Calculations on the gas-phase ion-pair formation e⁻ + PtI4 → PtI3⁺ (rearranged) + I⁻ + e⁻ with CCSD(T)//ωB97X-D3(BJ) (remark: not checked against measurements; a ground state's spin is unsure) yield a minimum energy thermochemically required for the reaction at 0 K of 6.75 eV.

With CCSD(T)//ωB97X-D3(BJ), we obtain for the gas-phase dissociative ionization e⁻ + Li(Me-amd) → Li⁺ + Me-amd + 2 e⁻ (Me-amd: N,N'-dimethylacetamidinato) (remark: not checked against measurements) a minimum energy thermochemically required for the reaction at 0 K of 9.23 eV.

With PBE0-D3(BJ)//ωB97X-D3(BJ), we obtain for the gas-phase dissociative electron attachment e⁻ + HfF4(PMe3) → HfF4⁻ + PMe3 (remark: not checked against measurements) a minimum energy thermochemically required for the reaction at 0 K of 0.54 eV.

Calculations on gas-phase formation of the bare Si⁺ ion via e⁻ + Si(OSiH3) → Si⁺ + SiH3O + 2e⁻ with PBE0-D3(BJ)//ωB97X-D3(BJ) (remark: not checked against measurements) yield a minimum energy thermochemically required for the reaction at 0 K of 13.26 eV.

Calculations on the gas-phase dissociative electron attachment e⁻ + Mo(NtBu)Cl2 → MoCl2⁻ + NtBu with ωB97M-V//ωB97X-D3(BJ) (remark: not checked against measurements) yield a minimum energy thermochemically required for the reaction at 0 K of 2.43 eV.

Calculations on the gas-phase dissociative electron attachment e⁻ + SiMe2F → SiMe2⁻ + F with B2GP-PLYP-D3(BJ)//ωB97X-D3(BJ) (remark: not checked against measurements) yield a minimum energy thermochemically required for the reaction at 0 K of 5.14 eV.

Calculations on dissociative electron ionisation of an isolated MoS molecule (products: Mo, S⁺, 2 e⁻) with PBE0-D3(BJ)//ωB97X-D3(BJ) (remark: not checked against measurements) yield a minimum energy thermochemically required for the reaction at 0 K of 14.08 eV.

With ωB97M-V//ωB97X-D3(BJ), we obtain for the gas-phase ion-pair formation e⁻ + SiHMe2 → SiMe2⁺ + H⁻ + e⁻ (remark: not checked against measurements) a minimum energy thermochemically required for the reaction at 0 K of 9.65 eV.

Calculations on the formation of the AlH⁺/SH⁻ ion pair in electron collisions with free AlH(SH) molecules with CCSD(T)//ωB97X-D3(BJ) (remark: not checked against measurements) yield a minimum energy thermochemically required for the reaction at 0 K of 8.62 eV.

Calculations on the gas-phase ion-pair formation e⁻ + AsH2(NCO) → AsH2⁺ + NCO⁻ + e⁻ with ωB97M-V//ωB97X-D3(BJ) (remark: not checked against measurements) yield a minimum energy thermochemically required for the reaction at 0 K of 8.96 eV.

With PBE0-D3(BJ)//ωB97X-D3(BJ), we obtain for the dipolar dissociation (DD) channel e⁻ + GaCl2I → Cl⁻ + [GaClI]⁺ + e⁻ (gas phase) (remark: not checked against measurements) a minimum energy thermochemically required for the reaction at 0 K of 8.22 eV.

Calculations on the ionizing electron–Ge(SH)4 collision producing Ge(SH)3 + SH⁺ + 2e in the gas phase with r2SCAN-D4//ωB97X-D3(BJ) (remark: not checked against measurements) yield a minimum energy thermochemically required for the reaction at 0 K of 13.29 eV.

With B2GP-PLYP-D3(BJ)//ωB97X-D3(BJ), we obtain for the gas-phase dissociative electron attachment e⁻ + SiEt2 → SiEt⁻ + C2H5 (remark: not checked against measurements) a minimum energy thermochemically required for the reaction at 0 K of 2.08 eV.

Calculations on the loss of I⁻ from TiOI2 on gas-phase electron attachment to leave neutral TiOI with ωB97M-V//ωB97X-D3(BJ) (remark: not checked against measurements; unsure, as CCSD(T) disagrees) yield a minimum energy thermochemically required for the reaction at 0 K of -0.21 eV.

Calculations on the gas-phase ion-pair formation e⁻ + Hf(NMe2)2(OEt) → Hf(NMe2)2⁺ + OEt⁻ + e⁻ with r2SCAN-D4//ωB97X-D3(BJ) (remark: not checked against measurements) yield a minimum energy thermochemically required for the reaction at 0 K of 9.07 eV.

Calculations on the gas-phase dissociative ionization e⁻ + ZrF4(NMe3) → ZrF3(NMe3)⁺ + F + 2 e⁻ with r2SCAN-D4//ωB97X-D3(BJ) (remark: not checked against measurements) yield a minimum energy thermochemically required for the reaction at 0 K of 12.25 eV.

Calculations on the gas-phase dissociative electron attachment e⁻ + SnCl2(SMe2) → SnCl(SMe2)⁻ (as loosely held pieces) + Cl with r2SCAN-D4//ωB97X-D3(BJ) (remark: not checked against measurements) yield a minimum energy thermochemically required for the reaction at 0 K of 3.12 eV.

With r2SCAN-D4//ωB97X-D3(BJ), we obtain for the gas-phase ion-pair formation e⁻ + In(OMe) → In⁺ + OCH3⁻ + e⁻ (remark: not checked against measurements) a minimum energy thermochemically required for the reaction at 0 K of 7.80 eV.

With CCSD(T)//ωB97X-D3(BJ), we obtain for the gas-phase dissociative ionization e⁻ + dmae → CH2NMe2 + HCHO⁺ + 2 e⁻ (parent molecule: 2-dimethylaminoethoxyl radical) (remark: not checked against measurements) a minimum energy thermochemically required for the reaction at 0 K of 10.98 eV.

Calculations on the gas-phase DEA reaction NbOF + e⁻ → NbF⁻ + O with CCSD(T)//ωB97X-D3(BJ) (remark: not checked against measurements; some of this molecule's thresholds have a large triples correction; a ground state's spin is unsure) yield a minimum energy thermochemically required for the reaction at 0 K of 6.57 eV.

Calculations on the gas-phase dissociative ionization e⁻ + GeCl3(dmp) → GeCl3⁺ + dmp + 2 e⁻ (dmp: 3-dimethylaminopropyl) with r2SCAN-D4//ωB97X-D3(BJ) (remark: not checked against measurements) yield a minimum energy thermochemically required for the reaction at 0 K of 11.67 eV.

With r2SCAN-D4//ωB97X-D3(BJ), we obtain for the gas-phase dissociative electron attachment e⁻ + HfCl3(acac) → HfCl3 + acac⁻ (acac: acetylacetonato) (remark: not checked against measurements) a minimum energy thermochemically required for the reaction at 0 K of 2.79 eV.

With B2GP-PLYP-D3(BJ)//ωB97X-D3(BJ), we obtain for the gas-phase ion-pair formation e⁻ + VCl3(SMe) → VCl2(SMe)⁺ (rearranged) + Cl⁻ + e⁻ (remark: not checked against measurements) a minimum energy thermochemically required for the reaction at 0 K of 8.33 eV.

Calculations on the appearance of F⁺ from gaseous CoH2F under electron impact (co-products: CoH2 + 2 e⁻) with B2GP-PLYP-D3(BJ)//ωB97X-D3(BJ) (remark: not checked against measurements; a ground state's spin is unsure; a species has a lower, rearranged form) yield a minimum energy thermochemically required for the reaction at 0 K of 20.72 eV.